FeRuSb4 (P2/m); DFT (r2SCAN) (remark: With all its spins parallel, the crystal lies 41 meV per spin above this order in r2SCAN, which is far less than in the model. So its spins don't follow the model, and none of these values can be relied on); average spin moment per Fe atom including induced moments 1.07 Bohr magnetons
Sr2NbMoO6 (P21/c); DFT (r2SCAN); average spin moment per Mo atom including induced moments 2.8 Bohr magnetons
SrNi(SO4)2 (R-3); r²SCAN+U; average spin moment per Ni atom including induced moments 2 Bohr magnetons
CaMnPH (P4/nmm); DFT (r2SCAN); average spin moment per Mn atom including induced moments 4.15 Bohr magnetons
MgVP2O7 (C2); r²SCAN+U; average spin moment per V atom including induced moments 3 Bohr magnetons
Cd₅MnCl₁₂ (C2/m); r²SCAN+U+rVV10; average spin moment per Mn atom including induced moments 5 Bohr magnetons
AgSeS₂O₈ (C2/m); r²SCAN+rVV10; average spin moment per Se atom including induced moments 1 Bohr magnetons
Ca₅MnP₄ (Cm); DFT (r2SCAN); average spin moment per Mn atom including induced moments 4.86 Bohr magnetons
A-site-ordered perovskite CeCu₃Cr₄O₁₂; DFT (r2SCAN); average spin moment per Cr atom including induced moments 1.75 Bohr magnetons
V₂MnGe (Ama2); DFT (r2SCAN); average spin moment per Mn atom including induced moments 1.68 Bohr magnetons
Tl₃AgMn₂Cl₉ (P3̄m1); DFT (r2SCAN); average spin moment per Mn atom including induced moments 4.49 Bohr magnetons
Li₅MoBr₈ (Cmmm); r²SCAN+U; average spin moment per Mo atom including induced moments 3 Bohr magnetons
K₄PtO₄ (C2/m); DFT (r2SCAN); average spin moment per Pt atom including induced moments 2 Bohr magnetons
SrNi₂Ti₂O₇ (Fmm2); DFT (r2SCAN); average spin moment per Ni atom including induced moments 1.88 Bohr magnetons
C₈H₁₆Cl₂CuHg₂N₈ (P1̄); r²SCAN+rVV10; average spin moment per Cu atom including induced moments 1 Bohr magnetons
NaBa3RuIrO9 (P63mc); DFT (r2SCAN); average spin moment per Ru atom including induced moments 2.66 Bohr magnetons; average spin moment per Ir atom including induced moments 2.66 Bohr magnetons
NaCu2HfCl8 (P-1); r²SCAN+U+rVV10; average spin moment per Cu atom including induced moments 0.50 Bohr magnetons
CaRu₂O₆ (Pnma); DFT (r2SCAN); average spin moment per Ru atom including induced moments 2.33 Bohr magnetons
BaMnSn₂Se₄ (Cmcm); DFT (r2SCAN); average spin moment per Mn atom including induced moments 4.92 Bohr magnetons
KFeSe₂ (C2/c); DFT (r2SCAN); average spin moment per Fe atom including induced moments 4.09 Bohr magnetons
Pt₂AlCrO₈ (Immm); DFT (r2SCAN); average spin moment per Cr atom including induced moments 1.23 Bohr magnetons
Ba4CeV3O12 (Im-3m); r²SCAN+U; average spin moment per V atom including induced moments 1 Bohr magnetons
Ti₆Bi₂N (P3̄m1); DFT (r2SCAN); average spin moment per Ti atom including induced moments 0.25 Bohr magnetons
C12H8MnN6O5 (P-1); r²SCAN+rVV10; average spin moment per Mn atom including induced moments 5 Bohr magnetons
Co₃Te₈ (R3̄); DFT (r2SCAN); average spin moment per Co atom including induced moments 0.32 Bohr magnetons
CsMnIO₆ (P312); DFT (r2SCAN); average spin moment per Mn atom including induced moments 3 Bohr magnetons
Cu3Mn(SeO3)4 (P-1); r²SCAN+U; average spin moment per Mn atom including induced moments 5 Bohr magnetons
Rb₂MnI₂Cl₄ (I4/mmm); r²SCAN+U+rVV10; average spin moment per Mn atom including induced moments 3 Bohr magnetons
Y4Bi3 (I-43d); DFT (r2SCAN); average spin moment per Y atom including induced moments 0.73 Bohr magnetons
Rb₃LiHg₂F₉ (P3̄m1); DFT (r2SCAN); average spin moment per Hg atom including induced moments 0.34 Bohr magnetons
Fr₂VOF₄·H₂O (C2/c); r²SCAN+U; average spin moment per V atom including induced moments 1 Bohr magnetons
EuPdGa₃ (Cmcm); r²SCAN+U; average spin moment per Eu atom including induced moments 7.07 Bohr magnetons